DFT results

| crystal | symmetry | system | theory | remark | result |
|---|---|---|---|---|---|
| film of lanthanum fluorosulfide (001) on calcium iodide (0001) | - | - | r²SCAN+rVV10 with HSE06 band edges | - | VBO (LaSF relative to CaI$_2$) 0.126 eV; CBO (LaSF relative to CaI$_2$) -1.80 eV |
| alpha-cesium fluorosulfite | - | - | r²SCAN+rVV10 | - | adhesion energy per unit area on Ag(001) calculated with r2SCAN+rVV10 0.26 J/m2; interface energy with Ag(001) (r2SCAN+rVV10) 1.24 J/m2; ratio of work of adhesion to work of cohesion for the interface with Ag(001) (DFT, r2SCAN+rVV10) 0.10 |
| Cu$_2$ZnSiTe$_4$(001)/AlInAs$_2$(100) [zincblende (110)] junction, lattice match 3 | - | - | r²SCAN+rVV10 | - | ideal work of separation (W$_{sep}$) 0.473 J/m2; minimum atom–atom distance between film and substrate 2.33 Å; interface dipole Δ 0.114 eV |
| barium fluoride (111)/molybdenum trioxide (100) junction | - | - | r²SCAN+rVV10 | - | ideal work of separation (W$_{sep}$) 0.246 J/m2; minimum atom–atom distance between film and substrate 2.88 Å; interface dipole Δ -0.0823 eV |
| Fm-3m NaBr(100) on I-4 ZnIn2Se4(100) | - | - | r²SCAN+rVV10 | - | ideal work of separation (W$_{sep}$) 0.163 J/m2; minimum atom–atom distance between film and substrate 3.11 Å; interface dipole Δ -0.0410 eV |
| lanthanum monoselenide (100)/nickel fluoride (100) interface | - | - | r²SCAN+rVV10 with HSE06 band edges | this method failed a lab check: a barrier's change between two metals on one substrate | φ$_{Bn}$ 2.22 eV; φ$_{Bp}$ 3.77 eV |
| platinum manganese (001)/aluminum(100) junction | - | - | r²SCAN+rVV10 | - | ideal work of separation (W$_{sep}$) 5.25 J/m2; minimum atom–atom distance between film and substrate 2.61 Å; contact potential difference 0.903 eV |
| GaAsSb (Sb fraction 0.125)–Al$_{0.25}$Ga$_{0.75}$As$_{0.875}$Sb$_{0.125}$ heterointerface, pseudomorphic on GaAs(001) | - | - | HSE06 + SOC | - | CBO (Al$_{0.25}$Ga$_{0.75}$As$_{0.875}$Sb$_{0.125}$ relative to GaAs$_{0.875}$Sb$_{0.125}$) 0.241 eV; VBO (GaAs$_{0.875}$Sb$_{0.125}$ relative to Al$_{0.25}$Ga$_{0.75}$As$_{0.875}$Sb$_{0.125}$) 0.126 eV; computed band gap of GaAs$_{0.875}$Sb$_{0.125}$ 1.06 eV; computed band gap of Al$_{0.25}$Ga$_{0.75}$As$_{0.875}$Sb$_{0.125}$ 1.42 eV |
| lithium(100)/ZrW$_2$(100) junction | - | - | r²SCAN+rVV10 | - | ideal work of separation (W$_{sep}$) 2.49 J/m2; minimum atom–atom distance between film and substrate 2.71 Å; contact potential difference -1.08 eV |
| PtTe(0001)/SiC$_2$N$_4$(100) junction | - | - | r²SCAN+rVV10 | this method failed a lab check: work of separation | ideal work of separation (W$_{sep}$) 0.426 J/m2 |
| cadmium(0001)/body-centered cubic tungsten(111) junction | - | - | r²SCAN+rVV10 | - | ideal work of separation (W$_{sep}$) 2.83 J/m2; minimum atom–atom distance between film and substrate 2.79 Å; contact potential difference -0.297 eV |
| In0.5625Al0.0625Ga0.375As/InAs0.25P0.75 on InP(001) | - | - | HSE06 + SOC | - | CBO (InAs$_{0.25}$P$_{0.75}$ relative to In$_{0.5625}$Al$_{0.0625}$Ga$_{0.375}$As) 0.151 eV; VBO (In$_{0.5625}$Al$_{0.0625}$Ga$_{0.375}$As relative to InAs$_{0.25}$P$_{0.75}$) 0.252 eV; computed band gap of In$_{0.5625}$Al$_{0.0625}$Ga$_{0.375}$As 0.691 eV; computed band gap of InAs$_{0.25}$P$_{0.75}$ 1.09 eV |
| Fd-3m Ge(110) on P-4m2 InGaAs2(100) [zincblende (110)] | - | - | r²SCAN+rVV10 with HSE06 band edges | - | VBO (Ge relative to InGaAs$_2$) 0.381 eV; CBO (Ge relative to InGaAs$_2$) 0.493 eV |
| film of barium fluoride (111) on hafnium oxide (010) [Pbca] | - | - | r²SCAN+rVV10 with HSE06 band edges | - | VBO (BaF$_2$ relative to HfO$_2$) -1.89 eV; CBO (BaF$_2$ relative to HfO$_2$) 0.933 eV |
| sodium(110)/Pt$_3$Si(11$\bar{1}$) junction, lattice match 3 | - | - | r²SCAN+rVV10 | - | ideal work of separation (W$_{sep}$) 1.80 J/m2; minimum atom–atom distance between film and substrate 2.74 Å; contact potential difference -2.47 eV |
| Fm-3m Au(110) on Ama2 Sr2GeSe4(010), fit 2 | - | - | r²SCAN+rVV10 | - | minimum atom–atom distance between film and substrate 2.55 Å; interface dipole Δ 1.21 eV |
| Fm-3m La(100) on Fm-3m TiN(100) | - | - | r²SCAN+rVV10 | - | ideal work of separation (W$_{sep}$) 1.47 J/m2; minimum atom–atom distance between film and substrate 2.59 Å; contact potential difference -0.0566 eV |
| zinc telluride (100)/tellurium trioxide (12$\bar{3}$2) junction | - | - | r²SCAN+rVV10 | - | ideal work of separation (W$_{sep}$) 1.25 J/m2; minimum atom–atom distance between film and substrate 1.87 Å; interface dipole Δ -1.68 eV |
| Cu$_3$GeTe$_4$ | I$\bar{4}$2m | (101) slab | r²SCAN+rVV10 | - | electron work function 5.06 eV |
| TaMoN(001)/copper(100) junction, lattice match 3 | - | - | r²SCAN+rVV10 | - | ideal work of separation (W$_{sep}$) 2.21 J/m2; minimum atom–atom distance between film and substrate 2.19 Å; contact potential difference -1.71 eV |
| film of xenon(100) on rhombohedral barium titanate (11$\bar{2}$0) | - | - | r²SCAN+rVV10 with HSE06 band edges | - | VBO (Xe relative to BaTiO$_3$) -1.18 eV; CBO (Xe relative to BaTiO$_3$) 2.12 eV |
| bismuth(0001) on an aluminum fluoride (11$\bar{2}$0) substrate | - | - | r²SCAN+rVV10 | - | film–substrate separation 1.99 Å |
| silver(111)/Al$_2$Ge$_2$O$_7$(11$\bar{1}$) interface | - | - | r²SCAN+rVV10 with HSE06 band edges | this method failed a lab check: a barrier's change between two metals on one substrate | φ$_{Bn}$ 1.48 eV; φ$_{Bp}$ 4.18 eV |
| Pm-3m CsAu(110) on P63/m Si3N4(11-20) | - | - | r²SCAN+rVV10 | - | ideal work of separation (W$_{sep}$) 1.83 J/m2; minimum atom–atom distance between film and substrate 2.33 Å; interface dipole Δ -5.07 eV |